## PdCoK$_{2}$F$_{6}$ (P4/m), transition: Néel
PBE linear response, mean field results
linear-response MFA antiferromagnetic transition temperature T_N: 700 K

## diaspore-type ScO$_{2}$H
r2SCAN+rVV10 results
ρ: 3.31 g/cm3
decomposition energy (negative if stable): -8 meV per atom
cohesive energy (E$_{coh}$): 5.93 eV/atom
observed: ScO2H (orthorhombic, Cmcm): density = 3020 kg/m³, or 3.02 g/cm³

## PdLi$_{2}$F$_{4}$ (P2$_{1}$/c)
DFT-r2SCAN results
magnetization M: 0.00 Bohr magnetons per atom

## CrTl$_{2}$NaCl$_{6}$ (P-3m1)
r2SCAN+U results
calculated E$_{gap}$: 2.94 eV